Computed values

La₈RuIn₂ (C2/m, #12) was studied in DFT-r2SCAN, where its states at the Fermi level equals 0.89 per eV per atom. Within r2SCAN + spin-orbit coupling, Pb₄ScTa₃O₁₃ (R3m, #160) is found to have a valence spin splitting of 6 meV, a valence spin splitting coefficient α of 0.09 eV Å, a conduction spin splitting of 0.00 meV and a conduction spin splitting coefficient α of 0.12 eV Å. Pb₄MnSb₃O₁₃ (Cm, #8) was studied in r2SCAN+U, where its net magnetic moment equals 0.00 μB/atom. VRuRh6 (P4/mmm) was studied in DFT-r2SCAN, where its formation energy equals -0.16 eV/atom. Cs₂InBr₅ (I4mm, #107) was studied in r2SCAN+rVV10, where its formation energy equals -1.56 eV/atom. Sr₂MnRh₄Sn₃ (P4̄m2, #115) was studied in DFT-r2SCAN, where its log moment slope with log volume equals 0.25 and its hydrostatic bulk modulus equals 98.5 GPa. Within DFT-r2SCAN, Y₂ScZn₂ (Immm, #71) is found to have a permittivity at 633 nm (ε1) of -3.7 and a permittivity at 633 nm (ε2) of 12. Sc₅Al₂Bi (I4/mcm, #140) was studied in DFT-r2SCAN, where its field gradient Vzz (Al) equals -1.50 ×10²¹ V/m², its field gradient's asymmetry (Al) equals 0.56, its quadrupole coupling size (Al) equals 5.33 MHz, its highest NQR line (Al) equals 1.51 MHz, its field gradient Vzz (Bi) equals -21.3 ×10²¹ V/m² and its field gradient's asymmetry (Bi) equals 0.00. La2Pt3AuSi4 (P-4m2) was studied in DFT-r2SCAN, where its reflectance (450 nm) equals 41 %, its reflectance (550 nm) equals 44 %, its reflectance (633 nm) equals 45 % and its reflectance (650 nm) equals 45 %. Mg₈Zn₂Sn (C2/m, #12) was studied in DFT-r2SCAN (remark: metallic, and in good metals electrons carry most of the heat), where its bulk over shear modulus equals 2.38, its longitudinal sound speed equals 4.64 km/s, its transverse sound speed equals 2.41 km/s, its mean sound speed equals 2.70 km/s, its Debye temperature equals 291 K and its minimum lattice thermal conductivity equals 0.69 W/(m K). Within DFT-r2SCAN, Rb₃HgNp₂O₉ (P3̄m1, #164) is found to have an energy above hull of 67 meV/atom, a cohesive energy of 4.77 eV/atom, a density of 7.38 g/cm³ and a formation energy with spin-orbit coupling of -2.344 eV/atom. Ba₂Ag₃In₅ (Ibam, #72) was studied in DFT-r2SCAN, where its field gradient Vzz (Ba) equals 3.08 ×10²¹ V/m², its field gradient's asymmetry (Ba) equals 0.04, its quadrupole coupling size (Ba) equals 17.6 MHz and its highest NQR line (Ba) equals 8.78 MHz. IrPt₆Cu (I4/mmm, #139) was studied in DFT-r2SCAN (remark: metallic, and in good metals electrons carry most of the heat), where its bulk over shear modulus equals 3.12, its longitudinal sound speed equals 4.37 km/s, its transverse sound speed equals 2.07 km/s, its mean sound speed equals 2.33 km/s, its Debye temperature equals 283 K and its minimum lattice thermal conductivity equals 0.79 W/(m K). LaMgCu17 (R3m) was studied in DFT-r2SCAN, where its electrons per atom (filled shells, La 5d) equals 2.5, its band centre from the Fermi level (filled shells, La 5d) equals -3.21 eV, its electrons per atom (filled shells, La 4f) equals 0.2, its band centre from the Fermi level (filled shells, La 4f) equals -2.45 eV, its electrons per atom (filled shells, Cu 3d) equals 9.8 and its band centre from the Fermi level (filled shells, Cu 3d) equals -3.16 eV. Within r2SCAN+rVV10, DyI₂Cl (C2/m, #12) is found to have an electron mass (at 14° from a) of 0.96 m_e, an electron mass (along b) of 1.5 m_e and an electron mass (at 14° from the normal to the ab plane) of 2.3 m_e. Na3Bi2ScS6 (C2/m) was studied in DFT-HSE06, where its theoretical least direct gap equals 2.77 eV, its theoretical band gap with spin-orbit coupling equals 1.98 eV and its theoretical least direct gap with spin-orbit coupling equals 2.20 eV.